First-principles data

Crystal  Symmetry  System  Method  Displacement of Ga from the lattice site in charge state +1 [angstrom]
ZrO2  P42/nmc  Ga on Zr's site  HSE06  0.23